First-principles data

crystal, system, functional, remark, Ir-Ir bond length (min) [Å], max. Ir-Ir bond distance [Å], distance from surface Ir to the bonded I atom of the adsorbate [Å]
clean Ir(111), "surface Ir atom (bonded to 9 Ir, and to I of the adsorbate; level with the adsorbate-free surface's top heavy atom; one of 3 alike) beside reacted HI (split into I (on Ir) and H (on Ir)), at a coverage of 0.98/nm²", r2SCAN+rVV10, other products may be lower, 2.65, 2.82, 2.70